First-principles data

With PBEsol, we obtain for Sr2BiTaO6 (Amm2) a calculated band gap of 1.1 eV.